## orthorhombic Hf0.5Zr0.5O2 between TiN(111) electrodes with 5.6 more O per nm², Si on Ti's site (in the electrode's outer plane that the polarization points towards; nearest its centre are Si at 0.0 Å, N at 1.8 Å and O at 1.8 Å) in a stack
PBEsol on r2SCAN geometries results
remark: atoms' shifts narrowly missed their lab check; one small model of the interface; the oxide has a head-to-head domain wall
initial-state Ti 2p BE with the defect minus that without it, for one atom 2.8 Å from the defect center: 0.09 eV
initial-state Ti 2p BE with the defect minus that without it, for one atom 2.9 Å from the defect center: 0.10 eV
defect-induced Ti 2p BE shift without final-state effects (mean of 3 atoms 3.0 Å from the defect center, lower signed value of the 2 site types there): -0.10 eV
defect-induced chemical shift of the titanium 2p binding energy (initial state, one atom, higher-valued of 2 environments at 3.0 Å from the defect centre): 0.01 eV
initial-state Ti 2p BE with the defect minus that without it, for one atom 3.1 Å from the defect center: -0.06 eV
defect-induced ΔEB(Ti 2p) (initial state, averaged over 2 atoms 3.2 Å from the defect center): 0.01 eV